Calculated properties

[r²SCAN] BaSrHg4 (space group No. 191): partial DOS of Ba 5d states at E_F per eV and Ba atom = 1.03, partial DOS of Sr 4d states at E_F per eV and Sr atom = 1.02, partial DOS of Hg 5d states at E_F per eV and Hg atom = 0.009
[r²SCAN] Sr3LaAl3TaO12 (space group No. 65): nearest-neighbour Al–O distance = 1.88 Å, nearest-neighbour Ta–O distance = 1.94 Å, nearest-neighbour La–O distance = 2.62 Å, nearest-neighbour Sr–O distance = 2.64 Å
[HSE06] antifluorite Li6CoO4: calculated E_g = 4.38 eV
[r²SCAN] YRh6Ge3Si (space group No. 187): electric field gradient V_zz at Y = -3.87 ×10²¹ V/m², (V_xx − V_yy)/V_zz at the Y site = 0.00, electric field gradient V_zz at Ge = 8.19 ×10²¹ V/m², (V_xx − V_yy)/V_zz at the Ge site = 0.46, Ge quadrupolar coupling constant C_Q (absolute value) = 38.8 MHz, highest-frequency Ge NQR line = 6.36 MHz
[r2SCAN shifted to the HSE06 gap + spin-orbit coupling] Ca5PbBr12 (space group No. 12): threshold energy for direct absorption of 1 per micrometer = 4.09 eV, calculated absorption threshold measured from the band-gap energy = 0.00 eV, threshold energy for direct absorption of 10 per micrometer = 4.15 eV, α_direct at λ = 589 nm = 0.00 per μm, ideal solar cell efficiency for a 0.5 μm thick absorber with direct absorption only = 0.0 %
[r²SCAN] V5W2Cr2 (space group P-1): electric field gradient V_zz at W = -7.82 ×10²¹ V/m², (V_xx − V_yy)/V_zz at the W site = 0.42, electric field gradient V_zz at Cr = 0.55 ×10²¹ V/m², (V_xx − V_yy)/V_zz at the Cr site = 0.29, Cr quadrupolar coupling constant C_Q (absolute value) = 2.01 MHz, highest-frequency Cr NQR line = 1.02 MHz
[r²SCAN] LaAgIn2 (space group No. 139): volume-normalized absorption cross section of a small nanosphere in water (400–700 nm) = 21 μm²/μm³, volume-normalized absorption cross section of a small nanosphere in water (700–1350 nm) = 3.7 μm²/μm³
[r²SCAN] YSc2Zn3 (space group No. 123): ω_p = 4.19 eV, Fermi-surface rms average of v_F = 4.03 ×10⁵ m/s, ρλ = 12.2 ×10⁻¹⁶ Ω m², smallest intraband plasma frequency = 3.74 eV, maximum plasma energy ħω_p = 4.39 eV, product of bulk resistivity and mean free path (ρ_0λ) along the optimal axis = 11.2 ×10⁻¹⁶ Ω m²